DFT results

Task: estimate the GGA-PBE result for La2Ni3Zn3Si3 [P-62m].
Answer: formation energy -0.46 eV per atom

Task: estimate the GGA-PBEsol result for ordered Ba0.25Ca0.75O [C2/m].
Answer: formation energy -2.85 eV per atom

Task: estimate the GGA-PBE result for TaWCo4 [F-43m].
Answer: formation energy -0.09 eV per atom

Task: estimate the GGA-PBEsol result for IrCu2Ni [P3m1] (remark: doubtful: it includes the strain energy of another functional's geometry).
Answer: formation energy 0.12 eV per atom

Q: What does MS2 give for InGaSb2 [P3m1] (remark: doubtful: it includes the strain energy of another functional's geometry)?
A: The formation energy is -0.07 eV per atom.

Q: What does GGA-PBEsol give for In4P2BiSb [R3m]?
A: The formation energy is -0.03 eV per atom.

Task: estimate the GGA-PBEsol result for Zn2SiMoO7 [Cm].
Answer: formation energy -2.02 eV per atom

Q: What does GGA-PBEsol give for ordered Ta0.5Nb0.5W [Pmmm]?
A: The formation energy is -0.06 eV per atom.

Task: estimate the GGA-PBE result for ordered Mg0.5Cd0.5Te0.25Se0.75 [R3m].
Answer: formation energy -0.86 eV per atom

Q: What does DFT-LDA give for VNbTi2S8 [Pmmm]?
A: The formation energy is -1.27 eV per atom.

Q: What does GGA-PBE give for SnTl2Se3 [P-1] (remark: doubtful: it includes the strain energy of another functional's geometry)?
A: The formation energy is -0.36 eV per atom.

Q: What does GGA-PBE give for TiSnSi2O8 [Pmmm]?
A: The formation energy is -2.36 eV per atom.

Q: What does PBE+U give for AgCr2ReO8 [I-4]?
A: The formation energy is -1.62 eV per atom.

Q: What does PET-OMat-S (machine-learned potential) give for Sn2Zn3Pt3 [Pmm2]?
A: The formation energy is -0.30 eV per atom.

Q: What does BLYP give for Sr2GeMnO6 [P-3m1] (remark: not the ground state; doubtful: it includes the strain energy of another functional's geometry)?
A: The formation energy is -2.21 eV per atom.

Task: estimate the rev-vdW-DF2 result for AlBNP [P3m1].
Answer: formation energy -0.12 eV per atom

Task: estimate the GGA-PBEsol result for NbPbO3 [Pm-3m].
Answer: formation energy -2.03 eV per atom

Q: What does r2SCAN+rVV10 give for W2SeTe3 [P-3m1] (P-3m1 order with 5% unlike pairs)?
A: The formation energy is -0.19 eV per atom.

Q: What does GGA-PBEsol give for Ru3NdSi2 [P6/mmm]?
A: The formation energy is -0.65 eV per atom.

Task: estimate the MACE-MPA-0 (machine-learned potential) result for TiCaO2Te [P4/mmm].
Answer: formation energy -1.96 eV per atom

Task: estimate the r²SCAN result for ordered Sn0.375Ge0.625 [Pmm2].
Answer: formation energy 0.06 eV per atom

Task: estimate the SevenNet-l3i5 (machine-learned potential) result for SiGe3 [P3m1].
Answer: formation energy 0.02 eV per atom

Q: What does GGA-PBE give for Ti2Hf2C3N [R3m]?
A: The formation energy is -1.15 eV per atom.

Task: estimate the PET-OMAD-S (machine-learned potential) result for Sn2CGe [P3m1].
Answer: formation energy 0.63 eV per atom